{"compound": "trigonal Hf3 Pt1 Se8", "space_group": "P-3m1", "system": "-1.5% biaxial strain in the (0001) plane", "method": "rev-vdW-DF2", "energy relative to the unstrained cell [meV/atom]": 5.352, "mean in-plane stress, positive in tension [GPa]": -2.264}
{"compound": "monoclinic S4 Se1 Sn8 Te3", "space_group": "C2/m", "system": "+2% uniaxial strain along [001], other dimensions held", "method": "r²SCAN", "energy relative to the unstrained cell [meV/atom]": 2.204, "uniaxial stress, positive in tension [GPa]": 1.210}
{"compound": "rhombohedral C1 Cd1 N2", "space_group": "R-3m", "system": "-0.8% biaxial strain in the (0001) plane", "method": "vdW-DF3-opt1", "energy relative to the unstrained cell [meV/atom]": 0.762, "mean in-plane stress, positive in tension [GPa]": -1.071}
{"compound": "rhombohedral Mn6 S1 Te5", "space_group": "R3", "system": "+1.6% uniaxial strain along [11-20], other dimensions held", "method": "PET-OMat-S (machine-learned potential)", "remark": "doubtful: it relaxed to a cell whose proportions differ from the given one's by over 8%", "energy relative to the unstrained cell [meV/atom]": 1.422, "uniaxial stress, positive in tension [GPa]": 1.269}
{"compound": "monoclinic Cu4 O6 Pb1 Sr1", "space_group": "C2/m", "system": "-4.5% uniaxial strain along [100], other dimensions held", "method": "r²SCAN", "energy relative to the unstrained cell [meV/atom]": 27.95, "uniaxial stress, positive in tension [GPa]": -15.49}
{"compound": "orthorhombic As6 Ba3 Ir3 Ni1 Ru2", "space_group": "F222", "system": "-1.2% biaxial strain in the (100) plane", "method": "MACE-MPA-0 (machine-learned potential)", "energy relative to the unstrained cell [meV/atom]": 2.696, "mean in-plane stress, positive in tension [GPa]": -1.656}
{"compound": "BiVCl6", "space_group": "R-3", "system": "-1% uniaxial strain along [0001]", "method": "SevenNet-0 (machine-learned potential)", "energy relative to the unstrained cell [meV/atom]": 0.239, "uniaxial stress, positive in tension [GPa]": -0.286}
{"compound": "TeP2O6F2", "space_group": "P-3", "system": "+1% biaxial strain in the (0001) plane", "method": "optPBE-vdW", "energy relative to the unstrained cell [meV/atom]": 0.229, "mean in-plane stress, positive in tension [GPa]": 0.469}
{"compound": "monoclinic Hg1 Pb5 S6", "space_group": "C2/m", "system": "-1.6% biaxial strain in the (001) plane", "method": "PET-MAD-S 1.6 (machine-learned potential)", "energy relative to the unstrained cell [meV/atom]": 3.154, "mean in-plane stress, positive in tension [GPa]": -1.225}
{"compound": "InGa2Al3N6", "space_group": "P3m1", "system": "-2.25% biaxial strain in the (0001) plane", "method": "SevenNet-0 (machine-learned potential)", "energy relative to the unstrained cell [meV/atom]": 14.45, "mean in-plane stress, positive in tension [GPa]": -8.973}
{"compound": "monoclinic As1 K3 P2", "space_group": "C2/c", "system": "+0.8% uniaxial strain along [100]", "method": "optPBE-vdW", "energy relative to the unstrained cell [meV/atom]": -0.024, "uniaxial stress, positive in tension [GPa]": -0.004}
{"compound": "AgAuCl4", "space_group": "C2/m", "system": "+3% uniaxial strain along [001]", "method": "rev-vdW-DF2", "energy relative to the unstrained cell [meV/atom]": 1.752, "uniaxial stress, positive in tension [GPa]": 0.718}
{"compound": "tetragonal SnO", "system": "-1.2% uniaxial strain along [110]", "method": "rVV10", "energy relative to the unstrained cell [meV/atom]": 1.304, "uniaxial stress, positive in tension [GPa]": -1.859}
{"compound": "monoclinic C1 Mo1 Si2 W1 Y2", "space_group": "Cm", "system": "+1% uniaxial strain along [001]", "method": "PET-OMAD-S (machine-learned potential)", "energy relative to the unstrained cell [meV/atom]": 0.646, "uniaxial stress, positive in tension [GPa]": 1.200}
{"compound": "Na2AlH5", "space_group": "P4/mmm", "system": "+3.6% biaxial strain in the (110) plane, other dimensions held", "method": "SevenNet-0 (machine-learned potential)", "energy relative to the unstrained cell [meV/atom]": 5.880, "mean in-plane stress, positive in tension [GPa]": 2.087}
{"compound": "cubic In1 Pa1 Ru2", "space_group": "Fm-3m", "system": "-0.8% biaxial strain in the (001) plane", "method": "GGA-PBEsol", "energy relative to the unstrained cell [meV/atom]": -0.018, "mean in-plane stress, positive in tension [GPa]": -0.152}
{"compound": "trigonal Bi2 Ca1 O6", "space_group": "P-31m", "system": "-1% biaxial strain in the (10-10) plane", "method": "GGA-PBEsol", "energy relative to the unstrained cell [meV/atom]": 1.448, "mean in-plane stress, positive in tension [GPa]": -1.321}
{"compound": "orthorhombic Cr1 Mn6 Ti5", "space_group": "Immm", "system": "+1.5% uniaxial strain along [010]", "method": "MACE-MPA-0 (machine-learned potential)", "energy relative to the unstrained cell [meV/atom]": 2.380, "uniaxial stress, positive in tension [GPa]": 3.852}
{"compound": "rhombohedral As2 Ga2 S3 Te3", "space_group": "R3m", "system": "-1% biaxial strain in the (0001) plane", "method": "rev-vdW-DF2", "energy relative to the unstrained cell [meV/atom]": 1.724, "mean in-plane stress, positive in tension [GPa]": -1.176}
{"compound": "tetragonal Ag1 In1 Se2", "space_group": "P4_2/m", "system": "+0.5% uniaxial strain along [100]", "method": "GGA-PBEsol", "energy relative to the unstrained cell [meV/atom]": 0.013, "uniaxial stress, positive in tension [GPa]": 0.041}
{"compound": "Hf1 S2 Te2 Zr1", "system": "free-standing 2D crystal, +1.5% uniaxial strain in its plane, at right angles to a shortest lattice vector", "method": "r²SCAN", "energy relative to the unstrained cell [meV/atom]": 1.771, "uniaxial stress, positive in tension [N/m]": 0.957}
{"compound": "MgB4", "space_group": "Pnma", "system": "+3.6% biaxial strain in the (001) plane, other dimensions held", "method": "MS-PBEl", "energy relative to the unstrained cell [meV/atom]": 25.69, "mean in-plane stress, positive in tension [GPa]": 12.07}
{"compound": "Sc6RuTe2", "space_group": "P-62m", "system": "-1.5% uniaxial strain along [1-100]", "method": "MACE-MPA-0 (machine-learned potential)", "energy relative to the unstrained cell [meV/atom]": 0.896, "uniaxial stress, positive in tension [GPa]": -0.869}
{"compound": "orthorhombic Cr1 Ga2 O8 Te1", "space_group": "Cmmm", "system": "-2.4% biaxial strain in the (001) plane", "method": "SevenNet-0 (machine-learned potential)", "energy relative to the unstrained cell [meV/atom]": 10.54, "mean in-plane stress, positive in tension [GPa]": -6.767}
{"compound": "hexagonal Al1 Co5", "space_group": "P-62m", "system": "+2% biaxial strain in the (0001) plane", "method": "EAM (force field)", "energy relative to the unstrained cell [meV/atom]": 9.142, "mean in-plane stress, positive in tension [GPa]": 6.346}
{"compound": "Ba2Si3O8", "space_group": "P21", "system": "-1.5% biaxial strain in the (001) plane", "method": "rigid-ion Morse (force field)", "energy relative to the unstrained cell [meV/atom]": 1.523, "mean in-plane stress, positive in tension [GPa]": -1.034}
{"compound": "monoclinic Ca1 Ga4 O7", "space_group": "C2/c", "system": "+1.5% uniaxial strain along [010]", "method": "GGA-PBEsol", "energy relative to the unstrained cell [meV/atom]": 1.060, "uniaxial stress, positive in tension [GPa]": 1.796}
{"compound": "monoclinic Nb2 Re2 S7 Te1", "space_group": "Pm", "system": "+1.5% uniaxial strain along [010], other dimensions held", "method": "rVV10", "energy relative to the unstrained cell [meV/atom]": 2.474, "uniaxial stress, positive in tension [GPa]": 2.596}
{"compound": "Fe13Ni", "space_group": "Amm2", "system": "+1.5% biaxial strain in the (100) plane, other dimensions held", "method": "PET-OMat-S (machine-learned potential)", "energy relative to the unstrained cell [meV/atom]": 5.736, "mean in-plane stress, positive in tension [GPa]": 5.499}
{"compound": "ramsdellite TiO2", "space_group": "Pnma", "system": "-2.4% uniaxial strain along [001]", "method": "GFN1-xTB (tight binding)", "energy relative to the unstrained cell [meV/atom]": 1.985, "uniaxial stress, positive in tension [GPa]": -2.709}
{"compound": "rhombohedral Hg1 S2 Te3 Zn4", "space_group": "R3m", "system": "-1% biaxial strain in the (0001) plane", "method": "r²SCAN", "energy relative to the unstrained cell [meV/atom]": 1.748, "mean in-plane stress, positive in tension [GPa]": -1.029}
{"compound": "monoclinic C6 N6 O3", "space_group": "P2_1", "system": "+0.75% biaxial strain in the (001) plane", "method": "r²SCAN+D3(BJ)", "energy relative to the unstrained cell [meV/atom]": 0.102, "mean in-plane stress, positive in tension [GPa]": 0.110}